At the PET-OMat-S (machine-learned potential) level, hafnium titanate (HfTiO₄) (Pc, monoclinic) ((010) biaxial strain, ε = -1%) shows an energy relative to the unstrained cell of 2.837 meV/atom and a mean in-plane stress, positive in tension of -4.185 GPa.
At the LDA (VWN) level, Na₄Br₃Cl (Pm3̄m, cubic) shows a hole mass (harmonic mean over directions) of 0.974 m_e.
At the r²SCAN level, NiPdCoSi₆ (Imm2, orthorhombic) (+1.6% axial strain along [010] at fixed cross-section) shows a mean distance to the nearest neighbour of 2.338 Å, a shortest distance from Ni to its first shell of neighbours of 2.343 Å and a longest distance from Ni to its first shell of neighbours of 2.366 Å.
According to PET-OMAD-S (machine-learned potential), YSc₃B₂N₆ (Cm, monoclinic) ((100) biaxial strain, ε = -3%) has a volume of 13.9 Å³/atom.
According to SCAN, AgBSi (P6₃/mmc, hexagonal) (remark: doubtful: it includes the strain energy of another functional's geometry) has a formation energy of 0.40 eV/atom.
At the HSE06@PBE level, Ga₄TeSeS₂ (P3m1, trigonal) shows a calculated band gap of 1.06 eV.
At the WC level, B2 AgZn shows a calculated band gap of 0.00 eV. Experimentally, AgZn (phase not stated) has a band gap of 0 eV (metallic, no gap).
According to MACE-MPA-0 (machine-learned potential), Ga₃PAs₂ (P3m1, trigonal) has an elastic constant C44 of 34.15 GPa, a Poisson's ratio (Hill average) of 0.273, a Vickers hardness (empirical estimate) of 5.774 GPa, a longitudinal speed of sound in a polycrystal of 5.073 km/s, a transverse speed of sound in a polycrystal of 2.835 km/s and an elastic Debye temperature of 331.9 K.
At the PBE level, HfZrPb₂O₆ (I4mm, tetragonal) (remark: doubtful: it includes the strain energy of another functional's geometry) shows a formation energy of -2.47 eV/atom.
According to MACE-MPA-0+D3(BJ) (machine-learned potential), InScY₂N₄ (P2/m, monoclinic) ((010) plane strained biaxially by -1.5%, remaining dimensions unchanged) has an energy relative to the unstrained cell of 8.127 meV/atom and a mean in-plane stress, positive in tension of -6.826 GPa.
At the PBEsol level, CuAgCo (P3m1, trigonal) (remark: not the ground state) shows a net magnetic moment of 0.51 μB/atom.
According to PBEsol, Sn₂NaAs₂ (R3̄m, rhombohedral) (+2.4% axial strain along [11̄00] at fixed cross-section) has a density of states within about 0.2 eV of the Fermi level of 0.323 states/eV per atom, an energy relative to the unstrained cell of 3.244 meV/atom and a uniaxial stress, positive in tension of 1.705 GPa.